Formula & Symmetry & Functional & Hole eff. mass (directional harmonic avg.) [mₑ] \\
\hline
monoclinic SnZn$_{2}$SiN$_{4}$ & No. 7 & GGA-PBE & 0.924 \\